[r2SCAN] Si-site Ga at the junction of amorphous Ti0.50(Si,Ge)0.50 with Si0.5Ge0.5 (sample no. 4, layer 3, site no. 1, local environment: 3 Ge, 1 Si): excess volume introduced by the dopant = -1.43 Å^3, energy remaining after the dopant is removed = 0.00063 eV, absolute residual ΔV after dopant removal = 0.52 Å^3
[r2SCAN] Sb for Ge in plane 3 (site 2, with 3 Ge and 1 Si as neighbours) at a contact of amorphous Ni0.50(Si,Ge)0.50 on Si0.5Ge0.5, sample 3: excess volume introduced by the dopant = 5.91 Å^3, energy remaining after the dopant is removed = 0.00052 eV, absolute residual ΔV after dopant removal = 0.057 Å^3
[r2SCAN] substitutional P on Si site 3 (1 Ti, 2 Ge and 2 Si neighbors) in plane 2 of the amorphous Ti0.62(Si,Ge)0.38/Si0.5Ge0.5 interface (sample 2): excess volume introduced by the dopant = 6.84 Å^3, energy remaining after the dopant is removed = 0.00048 eV, absolute residual ΔV after dopant removal = 0.33 Å^3
[r2SCAN] Se substituting for Si on the film side of the interface between Si and amorphous Ti0.50Si0.50 (sample 8, site 13, coordinated by 6 Ti and 1 Si): excess volume introduced by the dopant = 3.34 Å^3, energy remaining after the dopant is removed = 0.00036 eV, absolute residual ΔV after dopant removal = 0.029 Å^3
[r2SCAN] Ga substituting for Si on the film side of the interface between Si and amorphous Ti0.50Si0.50 (sample 2, site 5, coordinated by 6 Ti and 3 Si): excess volume introduced by the dopant = 0.517 Å^3, energy remaining after the dopant is removed = 0.00044 eV, absolute residual ΔV after dopant removal = 0.12 Å^3
[r2SCAN] As substituting for Si on the film side of the interface between Si and amorphous Ti0.50Si0.50 (sample 6, site 13, coordinated by 6 Ti and 2 Si): excess volume introduced by the dopant = 1.34 Å^3, energy remaining after the dopant is removed = 0.0011 eV, absolute residual ΔV after dopant removal = 0.17 Å^3
[r2SCAN] amorphous Ti0.50(Si,Ge)0.50 contact to Si0.5Ge0.5 with Ge replaced by C at film site 3 (neighbouring atoms 4 Ti and 3 Si, wide sample 3): excess volume introduced by the dopant = -22.6 Å^3, energy remaining after the dopant is removed = 0.00077 eV, absolute residual ΔV after dopant removal = 0.32 Å^3
[r2SCAN] substitutional B dopant on the Si site with 6 Ti and 2 Si neighbours (site 8) in an amorphous Ti0.50(Si,Ge)0.50 contact layer on Si0.5Ge0.5 (sample 4): excess volume introduced by the dopant = 1.28 Å^3, energy remaining after the dopant is removed = 0.0014 eV, absolute residual ΔV after dopant removal = 0.66 Å^3